Simulation summary

compound & space group & system & theory & remark & static dielectric constant κ & measured \\
\hline
LaH2F & P6/mmm & uniaxially strained by -1% along [11-20] & GGA-PBEsol & - & 14.3 & - \\
LiF2H & R-3m & (0001) biaxial strain, ε = +1% & GGA-PBE & - & 9.7 & - \\
ordered Mg0.75Zn0.25O & Pm-3m & at 15 gigapascals & r²SCAN & - & 9.7 & - \\
lithium orthosilicate (Li4SiO4) & Cmcm & - & GGA-PBEsol & - & 6.9 & - \\
ordered Ga0.5Al0.5P & P-4m2 & (001) biaxial strain, ε = +1% & GGA-PBE & - & 11.8 & - \\
wurtzite zinc selenide & - & +3% biaxial strain parallel to (0001), zero out-of-plane strain & GGA-PBEsol & doubtful & 11.0 & unstrained ZnSe (cubic, F-43m): static permittivity = 9.1 (300 K) \\
BC2N & P2221 & - & GGA-PBEsol & - & 6.7 & - \\
wurtzite gallium phosphide & P63mc & +2.4% [11-20] uniaxial strain, lateral dimensions fixed & GGA-PBE & doubtful & 12.8 & unstrained GaP (zincblende, F-43m): static permittivity = 11.1 (300 K) \\
wurtzite beryllium oxide & P63mc & - & GGA-PBEsol & - & 7.1 & static permittivity = 6.6 (at 10 GHz) \\
Be4CdS3Se2 & R3m & - & GGA-PBEsol & - & 8.3 & - \\
strontium titanium nitride SrTiN2 & P4/nmm & at 15 gigapascals & GGA-PBEsol & doubtful & 27.6 & - \\
ordered AlSb0.5As0.5 & P-4m2 & - & GGA-PBEsol & doubtful & 13.0 & - \\
antifluorite K2Se & Fm-3m & +3% biaxial strain in the (001) plane & GGA-PBEsol & - & 6.6 & - \\
ordered Ga0.5Al0.5N & P3m1 & - & GGA-PBE & - & 9.7 & - \\
cadmium zinc sulfide CdZn2S3 & P3m1 & (0001) biaxial strain, ε = -1.2% & GGA-PBE & - & 9.7 & - \\
MoZrLiNaO6 & R3 & lattice parameters set to NaLiTiMoO6 values & GGA-PBEsol & - & 43.0 & - \\
Cu3TeS3Cl & R3m & (11-20) biaxial strain, ε = +1% & r²SCAN & doubtful & 11.4 & - \\
cesium hexafluorosilicate (Cs2SiF6) & Fm-3m & - & GGA-PBE & - & 5.7 & - \\
γ-Ge3N4 & Fd-3m & - & GGA-PBE & - & 16.3 & Ge3N4 (phase not stated): static permittivity = 6.5 (film) \\
KF & Fm-3m & - & GGA-PBE & - & 6.4 & static permittivity = 5.5 (table mostly at 300 K) \\
YGaAl2N4 & P-42m & - & GGA-PBEsol & - & 11.2 & - \\
ordered In0.5Ga0.5S & P-6m2 & at 1.5 gigapascals & PBE+D3(BJ) & doubtful & 9.7 & - \\
calcium zirconate (CaZrO3) & P3m1 & (0001) biaxial strain, ε = -2% & LDA & - & 16.4 & unstrained CaZrO3 (Pnma): static permittivity = 31 (commercial dielectric ceramic grade, microwave, about 4 GHz) \\
SnO2 & Fd-3m & - & GGA-PBEsol & - & 7.2 & SnO2 (P42/mnm): static permittivity = 9 (ceramic) \\